First-principles data

According to strained cells' stresses (r2SCAN), RbGaSbH [P3m1] (temperature: 300, bands: hse06, carriers: electrons, doping: 19) has a longitudinal modulus used as AMSET input of 53 GPa.

At the strained cells' stresses (r2SCAN) level, spinel magnesium orthogermanate (temperature: 300, bands: hse06, carriers: electrons, doping: 19) shows a longitudinal modulus used as AMSET input of 323 GPa.

At the strained cells' stresses (r2SCAN+D4) level, AuCl [I41/amd] shows a longitudinal modulus used as AMSET input of 26 GPa.

At the strained cells' stresses (r2SCAN+rVV10) level, defect chalcopyrite ZnGa2Te4 [I-4] (temperature: 300, bands: hse06, carriers: electrons, doping: 19) shows a longitudinal modulus used as AMSET input of 68 GPa.

At the strained cells' stresses (r2SCAN+rVV10) level, NaSbTe₂ [R3̄m, rhombohedral] (temperature: 600, carriers: holes, doping: 19) shows a longitudinal modulus used as AMSET input of 60 GPa.

At the strained cells' stresses (r2SCAN) level, wurtzite-kesterite Ag₂ZnSiS₄ (temperature: 300, bands: hse06, carriers: holes, doping: 19) shows a longitudinal modulus used as AMSET input of 94 GPa.

According to strained cells' stresses (r2SCAN), Li₆MgO₄ [P4₂/nmc, tetragonal] (temperature: 300, bands: hse06, carriers: holes, doping: 19) has a longitudinal modulus used as AMSET input of 182 GPa.

At the strained cells' stresses (r2SCAN) level, sulvanite-type copper tantalum selenide (temperature: 300, bands: hse06, carriers: electrons, doping: 19) shows a longitudinal modulus used as AMSET input of 70 GPa.